DFT results

compound  symmetry  case  functional  remark  E_surf [J/m2]
Cs2Te2(021) surface  Pbam, No. 55  -  r2SCAN+rVV10  -  0.29
Ti2Os4AlSb  P4/mmm  (100) surface  r2SCAN  -  2.57
beta-HgB4O7(100) surface  -  -  r2SCAN  -  0.93
Al17O21N3(101) surface  Cm, No. 8  -  r2SCAN+rVV10  may be polar  2.08
YBiO2Cl2(101) surface  Pmm2, No. 25  -  r2SCAN  -  0.43
RbV4O10(001) surface  P-1, No. 2  -  r2SCAN  -  0.22
Co9Ge2Si  Immm  (123) surface  r2SCAN  -  1.79
Li2BaMg2Si2(10-11) surface  R-3m, No. 166  -  r2SCAN+rVV10  -  0.70
TaBe2  Fd-3m  (100) surface  r2SCAN  -  2.82
Sc2Hf3Ir3Cu2Sn2Sb3(01-18) surface  R3m, No. 160  -  r2SCAN  may be polar  1.78
Sc6Ta5Re3N16(111) surface  Amm2, No. 38  -  PBEsol  -  2.61
W2Te3Se(11-20) surface  P3m1, No. 156  -  r2SCAN+rVV10  -  1.22
ZnO  Cmmm  (021) surface  r2SCAN  -  0.88
SrAl2Te4  Fddd  (110) surface  r2SCAN+rVV10  -  0.42
InGaO3(010) surface  Pna2_1, No. 33  -  r2SCAN  -  1.37
RbBa2AgHg2Se2S2F2(010) surface  C2/m, No. 12  -  r2SCAN  -  0.22
BiFeO4(100) surface  I4_1md, No. 109  -  r2SCAN+U+rVV10  may be polar  1.09
Al7As5Se3(110) surface  Pmc2_1, No. 26  -  r2SCAN+rVV10  -  0.74
Ti8Ge16O47Te(1-10) surface  P1, No. 1  -  r2SCAN  -  0.69
Pb5Hf4ZrO15  R3c  (10-17) surface  r2SCAN  may be polar  1.19
Zr3Os3SiP2(21-31) surface  P-62m, No. 189  -  r2SCAN  -  2.25
KGdN2H2(10-14) surface  R-3m, No. 166  -  r2SCAN  -  0.23
Ca2Rh3Si(01-12) surface  R-3m, No. 166  -  r2SCAN  -  1.35
AuCu3-type YPt3(110) surface  -  -  r2SCAN  -  1.87
Y6In2HfN9(11-22) surface  P-31m, No. 162  -  r2SCAN  -  1.12
A15 Mo3Sn(310) surface  Pm-3n, No. 223  -  PBEsol  -  2.47
KLa4InTe4(001) surface  P2/m, No. 10  -  r2SCAN+rVV10  -  0.49
BaGeAs2O6(201) surface  Pa-3, No. 205  -  r2SCAN  perhaps lowered by a distortion  0.48
Ni20Pt4Ge22BAs  P1  (001) surface, no spin  r2SCAN  -  1.17
Ag24BiO4(PO4)7  I23  (100) surface  r2SCAN  -  0.49
MgVO2(113) surface  P2/m, No. 10  -  r2SCAN  may be polar  1.26
Cs2Rb2PdTe2Cl2(010) surface  Cmmm, No. 65  -  r2SCAN+rVV10  -  0.36